DFT results

an optimally tuned hybrid (PBE-based, with a spin-orbit correction) gives orthorhombic SrAg2SiS4 [I222, no. 23] a calculated excess of the least direct gap over the band gap, by the optimally tuned hybrid of 0.43 eV.
an optimally tuned hybrid (PBE-based) predicts that orthorhombic Li2PO2N [Cmc21, no. 36] has a calculated excess of the least direct gap over the band gap, by the optimally tuned hybrid of 0.03 eV, a tuned share of exact exchange at short range of 32.2 % and a spread of the Wannier function that it's tuned on of 2.28 Å².
an optimally tuned hybrid (PBE-based, with a spin-orbit correction) predicts that double perovskite Cs2NaScF6 has a calculated excess of the least direct gap over the band gap, by the optimally tuned hybrid of 0.00 eV.
an optimally tuned hybrid (PBE-based, with a spin-orbit correction) predicts that orthorhombic BaIBr [Pnma, no. 62] has a calculated excess of the least direct gap over the band gap, by the optimally tuned hybrid of 0.00 eV.
an optimally tuned hybrid (PBE-based, with a spin-orbit correction) gives monoclinic CsK2Lu3O6 [C2/m, no. 12] a calculated excess of the least direct gap over the band gap, by the optimally tuned hybrid of 0.19 eV.
an optimally tuned hybrid (PBE-based, with a spin-orbit correction) predicts that hexagonal RbLiMoO4 [P63, no. 173] has a calculated excess of the least direct gap over the band gap, by the optimally tuned hybrid of 0.03 eV.
an optimally tuned hybrid (PBE-based, with a spin-orbit correction) gives orthorhombic LuAlO3 [Pnma, no. 62] a calculated excess of the least direct gap over the band gap, by the optimally tuned hybrid of 0.00 eV.
an optimally tuned hybrid (PBE-based, with a spin-orbit correction) gives cubic LiSrAlF6 [F-43m, no. 216] a calculated excess of the least direct gap over the band gap, by the optimally tuned hybrid of 0.00 eV.